Computed values

HSE06 run on HfZrO4 (Pc, no. 7), Cu-for-Hf substitution (Cu(Hf)), polar orthorhombic phase, Hf and Zr in alternate (001) planes, charge -2, spin 1/2, about C1 symmetry, nucleus: Zr with 7 O at 2.02 to 2.37 Å, 3.62 Å from the atom with the most spin (remark: hardly checked against measurements for such a metal; the isotropic part is numerically unsure by about 3 MHz; the isotropic part lacks core polarization) finished: A(⁹¹Zr) principal value (smallest in magnitude) = -0.93 MHz, intermediate-magnitude principal value of the ⁹¹Zr hyperfine tensor = -1.15 MHz, largest-magnitude principal value of the ⁹¹Zr hyperfine tensor = -2.01 MHz
HSE06 run on m-ZrO2, F-for-O substitution (F(O)), charge 0, spin 1/2, on the O site with 3 Zr at a mean 2.09 Å, about C1 symmetry, nucleus: Zr with 7 O at 2.08 to 2.27 Å, 3.25 Å from the atom with the most spin (remark: hardly checked against measurements for such a metal; much of the isotropic part may be the PAW potential's error; the isotropic part is numerically unsure by about 3 MHz; the orbital term is left out, and may be large; the isotropic part lacks core polarization) finished: A(⁹¹Zr) principal value (smallest in magnitude) = 15.5 MHz, intermediate-magnitude principal value of the ⁹¹Zr hyperfine tensor = 31.8 MHz, largest-magnitude principal value of the ⁹¹Zr hyperfine tensor = 35.9 MHz